Computed values

According to r2SCAN+SOC, Cd₄Se₃Te (Cmmm, no. 65) has a formation enthalpy of -0.57 eV per atom.
According to RPA@r2SCAN, V3Te (Pm-3m) has a formation enthalpy of -0.02 eV per atom.
At the HSE06 level, intermetallic MoIr₅ (Cmmm, no. 65) shows a formation enthalpy of -0.26 eV per atom.
At the BEEF-vdW level, intermetallic LaY₂Cu (P4mm, no. 99) shows a formation enthalpy of -0.08 eV per atom.
At the RPA@r2SCAN level, intermetallic HfTi₂Ag₃ (P4/mmm, no. 123) shows a formation enthalpy of 0.14 eV per atom.
At the SevenNet-0 (machine-learned potential) level, CuInAl₃GaO₈ (R3m, no. 160) shows a formation enthalpy of -2.24 eV per atom.
According to PET-MAD-S 1.6 (machine-learned potential), intermetallic Zr₂TiCu (P4₂/mmc, no. 131) has a formation enthalpy of 0.03 eV per atom.
At the PET-OMat-S (machine-learned potential) level, Al₃InN₂PAs (Cm, no. 8) shows a formation enthalpy of -0.35 eV per atom.
According to r2SCAN, the aluminum scandium nitride Al₂Sc₃N₅ (C2/m, no. 12) has a formation enthalpy of -1.79 eV per atom.
At the HSE06 level, the platinum germanide Pt₂Ge (P6₃/mmc, no. 194) shows a formation enthalpy of -0.38 eV per atom.
At the PET-OMat-S (machine-learned potential) level, the gallium aluminum arsenide GaAl₂As₃ (C222₁, no. 20) shows a formation enthalpy of -0.43 eV per atom.
According to r2SCAN, the potassium bismuth titanium oxide KBiTi₂O₆ (P4mm, no. 99) has a formation enthalpy of -2.66 eV per atom.
According to r2SCAN, the silver nickel phosphide AgNiP (I4/mmm, no. 139) has a formation enthalpy of -0.12 eV per atom.
According to WC, the cadmium silver vanadium sulfide CdAg₂VS₄ (I4̄, no. 82) (remark: doubtful: it includes the strain energy of another functional's geometry) has a formation enthalpy of -0.48 eV per atom.
At the vdW-DF2 level, Sn3H12GaN (R3m) shows a formation enthalpy of 0.26 eV per atom.
At the r2SCAN level, Mg₂Bi₂S₄IBr (Cm, no. 8) shows a formation enthalpy of -1.07 eV per atom.
At the LDA level, the barium cadmium gold germanide Ba₂Cd₃AuGe₄ (C222, no. 21) shows a formation enthalpy of -0.46 eV per atom.
At the SevenNet-l3i5 (machine-learned potential) level, RbKTl₂In₄Te₄ (C2/m, no. 12) shows a formation enthalpy of -0.39 eV per atom.
According to MACE-MPA-0 (machine-learned potential), W2Mo (Cmmm) has a formation enthalpy of 0.00 eV per atom.
At the r2SCAN+rVV10 level, the cesium strontium manganese iodide Cs₂SrMnI₆ (Fm3̄m, no. 225) shows a formation enthalpy of -1.78 eV per atom.
According to HSE06, intermetallic Sr₂MgAl (R3m, no. 160) has a formation enthalpy of -0.06 eV per atom.
According to BEEF-vdW, intermetallic Mg₂Pd (I4/mcm, no. 140) has a formation enthalpy of -0.51 eV per atom.
According to LAK, Li2PbI4 (C2/m) (remark: doubtful: it includes the strain energy of another functional's geometry) has a formation enthalpy of -1.27 eV per atom.
At the RPA@r2SCAN level, silver thioaluminate (P3m1, no. 156) shows a formation enthalpy of -0.97 eV per atom.